{"compound": "CoAl", "space_group": "Pm-3m, No. 221", "system": "helium hopping between interstitial positions, at the highest-energy saddle point for 3D diffusion, He coordinated by 1 Al and 1 Co", "method": "DFT-r2SCAN", "remark": "run without spin, though r2SCAN would give the crystal moments", "ħω of He (softer of two modes perpendicular to the path, fixed host) [meV]": 54, "energy ħω of the higher of the two He modes transverse to the diffusion path (frozen lattice) [meV]": 111}
{"compound": "OsAl", "space_group": "Pm-3m, No. 221", "system": "He(i) defect, most stable position, He coordination: 2 Os + 4 Al", "method": "DFT-r2SCAN", "energy quantum of the softest of the three localised helium vibrations with the host held fixed [meV]": 54, "energy quantum of the second-highest of the three localised helium vibrations with the host held fixed [meV]": 54, "energy of the highest of the three local vibrational modes of He in a frozen host lattice [meV]": 78}
{"compound": "AuAl2", "space_group": "Fm-3m, No. 225", "system": "He trapped at a vacancy of Al, He adjacent to 7 Al and 6 Au", "method": "DFT-r2SCAN", "energy quantum of the softest of the three localised helium vibrations with the host held fixed [meV]": 43, "energy quantum of the second-highest of the three localised helium vibrations with the host held fixed [meV]": 59, "energy of the highest of the three local vibrational modes of He in a frozen host lattice [meV]": 59}